Computed values

Task: estimate the HSE06 result for interstitial Br in BN [F-43m] (in the lowest form on its migration path) (remark: a rival form or path lies close; not checked against measurements).
Answer: lowest principal value of the defect elastic dipole, q = -1, Fermi energy at the valence-band maximum (expansion positive) 50.9 eV, median eigenvalue of Pij for q = -1 and EF = Ev (positive = lattice expansion) 58.9 eV and largest principal value of the elastic dipole tensor in charge state -1 with the Fermi level at the VBM (positive for lattice expansion) 101.6 eV

Q: What does HSE06 give for a pair made of a substitutional Ca impurity at the Ga site and a substitutional Fe impurity at the Ga site in β-gallia [C2/m, monoclinic] (charge +1, spin 3/2, on the Ga site with 6 O at a mean 2.00 Å and the Ga site with 6 O at a mean 2.00 Å, about C1 symmetry, nucleus: Fe with 6 O at 1.74 to 1.96 Å, part of the defect and with the most spin) (remark: the ground state is unsure)?
A: The atomic spin population (Voronoi partitioning) is 2.811 electrons, the s-orbital spin population in the atom's PAW sphere is 0.015 electrons, the spin-up minus spin-down p occupation in the atom's PAW sphere is 0.028 electrons and the d-orbital spin population in the atom's PAW sphere is 2.748 electrons.

Task: estimate the one-shot HSE06 on r2SCAN+rVV10 orbitals and geometries result for an unsupported 6-cation-layer (100) slab cleaved from ferroelectric o-Hf₀.₅Zr₀.₅O₂ (Pca21) (polarization along c, layer-ordered Hf/Zr, 1×2 surface cell, clean faces, 1 Ba on Hf sites and 1 O vacancy per 51 Å², dopants in the second cation layer on the side whose vacuum level was lower in the undoped film) (remark: not checked against measurements; includes a lasting rearrangement of the host).
Answer: E_sol(Ba) per Ba, rocksalt BaO absorbed, monoclinic HfO₂ expelled 0.721 eV per Ba

Task: estimate the TASK result for the SiO₂/4H-SiC(112̄0) interface with one nearby C atom replaced by Si (interface 1, 2.0 Å deep in SiC (4H polytype), site with Si coordination number 4) (remark: one site in one model; one charge is only metastable; includes a wider rearrangement of the stack; the same calculation in HSE06 missed its lab check).
Answer: 0/-1 trap level above the valence band edge of 4H-SiC 3.02 eV and -1/-2 trap level above the valence band edge of 4H-SiC 3.18 eV

Task: estimate the harmonic transition-state theory on RPBE//rev-vdW-DF2 result for the NiSi(010) surface step SiH₂CH₂CHCH₂(ad) → SiHCH₂CHCH₂(ad) + H(ad) (Ni/Si-terminated, cell edges b < a < c).
Answer: log10 kf(200 °C) in s⁻¹ 11.3, log10 kf(300 °C) in s⁻¹ 11.7, log10 kf(400 °C) in s⁻¹ 12.0 and lg(k_rev/s⁻¹) at 300 °C, site-normalised, unit coverages 9.3

Q: What does ωB97M-V/SMD//B3LYP-D4 give for OH⁻-mediated Si–O bond scission in the SiO₂ model cluster SiF₃-OSi(OH)₃ in water (plus 4 explicit H2O, etchant conc. 1 M, proceeding associatively) (remark: this method missed its lab check; the vibrations don't confirm a saddle)?
A: The first transition-state free energy referenced to the reactants at infinite separation (silicon–oxygen bond formation, 25 °C) is -23.3 kJ/mol.

Q: What does HSE06 give for a Si atom (bonded to 2 O at 1.60 to 1.62 Å and 2 N at 1.67 to 1.80 Å; bonded to the added O; 0.8 Å into the amorphous Si3N4 from the interface) at a Si dangling bond (backed by two N and one O) with added O (charge -1; 0.1 Å into the amorphous Si3N4 from the interface) in a stack of SiO₂/Si₃N₄ interface (remark: one small model of the interface; a lower structure may be missing)?
A: The q_Si (IAO, ground state) is 1.65 e.

Task: estimate the DD-PBE0 on HSE06 geometries result for S on C's site next to a vacancy of Si in 4H-SiC [P63mc] (4H polytype, charge 0, spin 1, on the hexagonal site of C and the hexagonal site of Si, about Cs symmetry, nucleus: Si with 4 C at 1.83 to 1.90 Å, 1.83 Å from the atom with the most spin, mean of 2 alike).
Answer: atomic spin population (Voronoi partitioning) 0.003 electrons